[HSE06 on r2SCAN geometries] S-doped InP (F-43m, 6.1×10²⁰ cm⁻³, 3.12% of P sites substituted), regular array of uncharged dopant atoms, r2SCAN+rVV10-optimized cell of the undoped host, spin-orbit effects omitted (remark: not checked against measurements): folding-corrected band slope dE/dk at the Fermi surface relative to the undoped band's = 0.98, Fermi-surface spectral weight of the unfolded band = 97 %, sulfur admixture in the band at the Fermi energy = 2.3 %, wavefunction weight of the undoped band on the replaced atom at kF = 1.3 %